Calculated properties

DFT-r2SCAN run on orthorhombic RaTe2O6 [Cmcm, no. 63] finished: density of states effective mass for electrons = 1.2 m0, NC (300 K) = 3.3e+19 cm^-3, energy separation to the next conduction band = 1.38 eV, mh = 2.5 m0, density-of-states mass md* for holes = 5.5 m0, effective density of states at the valence band edge at room temperature = 3.2e+20 cm^-3
DFT-r2SCAN run on trigonal LiVTeO6 [P-31c, no. 163] finished: density of states effective mass for electrons = 1.9 m0, NC (300 K) = 6.8e+19 cm^-3, energy separation to the next conduction band = 0.00 eV, mh = 3.6 m0, density-of-states mass md* for holes = 14 m0, effective density of states at the valence band edge at room temperature = 1.3e+21 cm^-3